{"compound": "rhombohedral Cs4MgNi3F12", "space_group": "R-3m, No. 166", "method": "PBE+U", "formation energy [eV per atom]": -2.8}
{"compound": "tetragonal Cu2TlS2", "space_group": "I4/mmm, No. 139", "method": "DFT-LDA", "formation energy [eV per atom]": -0.3}
{"compound": "MnCr2S4", "space_group": "C2/m", "method": "MACE-MPA-0 (machine-learned potential)", "formation energy [eV per atom]": -0.7}
{"compound": "hexagonal MoPb2", "space_group": "P6222, No. 180", "method": "optB88-vdW", "formation energy [eV per atom]": 0.7}
{"compound": "Ge4Si3C", "space_group": "Pm", "method": "rev-vdW-DF2", "formation energy [eV per atom]": 0.3}
{"compound": "Co3PtSi4", "space_group": "R3", "method": "DFT (PBE)", "remark": "doubtful: it includes the strain energy of another functional's geometry", "formation energy [eV per atom]": -0.5}
{"compound": "orthorhombic ZnCdS2O8", "space_group": "Amm2, No. 38", "method": "SevenNet-l3i5 (machine-learned potential)", "formation energy [eV per atom]": -1.3}
{"compound": "Ga2AlN3", "space_group": "R3", "method": "PET-OMat-S (machine-learned potential)", "formation energy [eV per atom]": -0.8}
{"compound": "monoclinic MgCd3ZnTe5", "space_group": "Cm, No. 8", "method": "DFT (PBEsol)", "formation energy [eV per atom]": -0.5}
{"compound": "orthorhombic Sr2TiSnO6", "space_group": "Pmm2, No. 25", "method": "DFT (PBE)", "formation energy [eV per atom]": -2.7}
{"compound": "Ta2MoCd", "space_group": "Fm-3m", "method": "PET-OMAD-S (machine-learned potential)", "formation energy [eV per atom]": 0.3}
{"compound": "orthorhombic CrTaO3F2", "space_group": "Cmcm, No. 63", "method": "PBE+U", "formation energy [eV per atom]": -3.0}
{"compound": "tetragonal VAl2Ge", "space_group": "P4/mmm, No. 123", "method": "DFT (PBEsol)", "formation energy [eV per atom]": 0.0}
{"compound": "Ag3In3PbSb", "space_group": "Pm", "method": "DFT (PBE)", "formation energy [eV per atom]": 0.0}
{"compound": "cubic RuNi2Cd", "space_group": "Fm-3m, No. 225", "method": "DFT (PBE)", "formation energy [eV per atom]": 0.3}
{"compound": "SiSn", "space_group": "P-6m2", "method": "PET-OMAD-S (machine-learned potential)", "formation energy [eV per atom]": 0.1}
{"compound": "trigonal AuInTe2", "space_group": "P3m1, No. 156", "method": "DFT (PBEsol)", "formation energy [eV per atom]": -0.1}
{"compound": "monoclinic Cd2MnNb2O8", "space_group": "C2/c, No. 15", "method": "PBE+U", "formation energy [eV per atom]": -2.4}
{"compound": "HfOsSi", "space_group": "P-62m", "method": "PET-OMat-S (machine-learned potential)", "formation energy [eV per atom]": -0.8}
{"compound": "monoclinic In2Al2GaSb5", "space_group": "C2, No. 5", "method": "PET-OMat-S (machine-learned potential)", "formation energy [eV per atom]": -0.1}
{"compound": "HfSSe", "system": "two-dimensional structure", "method": "revTPSS", "formation energy [eV per atom]": -1.5}
{"compound": "trigonal Al3PN4", "space_group": "P3m1, No. 156", "method": "PET-MAD-S 1.6 (machine-learned potential)", "formation energy [eV per atom]": -0.9}
{"compound": "monoclinic ScV5Ge5", "space_group": "C2/m, No. 12", "method": "DFT (PBE)", "formation energy [eV per atom]": -0.4}
{"compound": "monoclinic FeCoB2", "space_group": "P21/m, No. 11", "method": "DFT (PBE)", "remark": "doubtful: it includes the strain energy of another functional's geometry", "formation energy [eV per atom]": -0.3}